Computed values

At the r2SCAN meta-GGA level, C6H17SbN2O5 [P-1, No. 2] (on the lattice of C6H17AsN2O5) shows an electron effective mass m* of 1.19 m₀.

At the GGA-PBEsol level, AlIn2O6Sc [C2/m, No. 12] shows an electron effective mass m* of 0.30 m₀.

According to rev-vdW-DF2, ordered GeSe0.75Te0.25 [Pm, No. 6] (+0.8% uniaxial strain along [010]) has an electron effective mass m* of 0.23 m₀.

At the r²SCAN+rVV10 level, C10H10FeN4O10 [P-1, No. 2] (at 1.5 GPa) shows an electron effective mass m* of 3.26 m₀.